Simulation summary

Q: What does DFT-HSE06 give for triclinic SrAu2SiS3Se (#1) (remark: without LO-TO splitting)?
A: The highest Γ-point phonon frequency is 515 1/cm.

Q: What does DFT-HSE06 give for orthorhombic NbNi2 (#63) (-0.8% biaxial strain in the (001) plane) (remark: doubtful)?
A: The volume is 12.7 Å3/atom.

Task: estimate the DFT-r2SCAN result for tetragonal SrAuZnGa2 (#119).
Answer: a 4.423 angstrom, unit-cell parameter c 10.63 angstrom, crystallographic density D_x 7.818 g/cc and average nearest-neighbour interatomic distance 2.748 angstrom

Q: What does DFT-r2SCAN give for orthorhombic Zn4SSe2Te (#25) (+3.6% shear strain between [100] and [010])?
A: The total energy per atom referenced to zero strain is 1.797 meV/atom and the shear stress component is 0.688 GPa.

Task: estimate the HSE03 result for BaZnSnSi2 (I-4m2) (on the lattice of BaZnAlSi2).
Answer: DOS within ~0.2 eV of E_F 0.462 states/eV per atom

Task: estimate the PET-OMat-S (machine-learned potential) result for Sc3AgGa5 (P-62m).
Answer: E_form -0.53 eV per atom

Task: estimate the HISS result for tetragonal NbPd2Al (#123) (at 6 GPa).
Answer: min. optical phonon freq. at Γ (imag. as negative) 124.7 1/cm

Task: estimate the DFT-r2SCAN result for cubic MoNb (#227) (remark: doubtful).
Answer: DOS within ~0.2 eV of E_F 0.667 states/eV per atom and Fermi-surface average of v_F 7.166 10⁵ m/s

Q: What does DFT-PBEsol give for Rb2ZnSnTe4 (I-42m)?
A: The calculated E_gap is 0.62 eV.

Q: What does revTPSS give for trigonal BaYPd2P2 (#164)?
A: The E_form is -1.13 eV per atom.

Q: What does DFT-r2SCAN give for monoclinic Al4SiO8 (#12)?
A: The orientationally averaged electronic relative permittivity ε_r,∞ is 2.907 and the orientationally averaged refractive index in the long-wavelength limit is 1.705.
As measured, Al4SiO8 (2:1 mullite, Pbam) has a refractive index of 1.66 (approximate average index).

Q: What does rev-vdW-DF2 give for Mg2VI6 (P-31m)?
A: The effective mass of electrons is 1.46 m0.

Task: estimate the DFT-r2SCAN result for cubic VWTaRu (#216).
Answer: DOS within ~0.2 eV of E_F 0.728 states/eV per atom, G_VRH 107.6 GPa, E_VRH 283.6 GPa, stiffness matrix element C11 436.6 GPa, stiffness matrix element C12 171.8 GPa and stiffness matrix element C44 93.61 GPa

Task: estimate the SevenNet-0+D3(BJ) (machine-learned potential) result for tetragonal Ca3AlO4F (#140).
Answer: stiffness matrix element C44 66.28 GPa, VRH Poisson's ratio 0.247, longitudinal wave speed c_L in a polycrystal 7.369 km/s, transverse acoustic velocity v_T in polycrystalline form 4.270 km/s and elastic-constant Debye temperature T_D 614.3 K

Task: estimate the mBEEF result for monoclinic Rb2PdHg2Cl8 (#12) (+1.5% shear strain between [010] and [001]).
Answer: total energy per atom referenced to zero strain 0.083 meV/atom and shear stress component 0.053 GPa

Q: What does DFT-HSE06 give for rhombohedral Mg3Al2O6 (#160)?
A: The calculated E_gap is 5.42 eV.